DFT results

| crystal | functional | remark | pair binding energy for neutral pair from neutral constituents (energy cost of separating the pair) [eV] |
|---|---|---|---|
| in-plane Te_S + V_S pair in a suspended 2H-MoS$_{2}$ monolayer | HSE | not checked against measurements | 0.05 |